Calculated properties

the scandium telluride Sc₂Te (I4/mmm, No. 139) (-3% biaxial strain in the (001) plane) was studied in HSE06, where its lowest optical phonon at the zone centre (negative if imaginary) equals 95.44 cm⁻¹. PdMg₅ intermetallic (P-62m, No. 189) was studied in HSE06, where its density of states within about 0.2 eV of the Fermi level equals 0.323 states/eV per atom. Within AFQMC, AgCaO₄P (I-4, No. 82) is found to have a cohesive energy of 5.065 eV/atom. Within r2SCAN, ordered In₀.₇₅Ga₀.₂₅Sb₀.₂₅As₀.₇₅ (R3m, No. 160) is found to have a formation energy of -0.36 eV per atom. Within HISS, the zinc hafnium antimonide ZnHfSb (P4/nmm, No. 129) is found to have a volume of 21.0 Å³ per atom. Within r2SCAN, CGeY₂ (R-3m, No. 166) (on the lattice of Y2SnC) is found to have a density of states within about 0.2 eV of the Fermi level of 0.236 states/eV per atom and a mean Fermi velocity of 7.132 10⁵ m/s. KSbTe₂ (R3m, No. 160) was studied in PBEsol, where its lowest optical phonon at the zone centre (negative if imaginary) equals 74.96 cm⁻¹. Within HSE06, the gold boride AuB (P-3m1, No. 164) (on the lattice of PtB) is found to have a calculated band gap of 0.00 eV.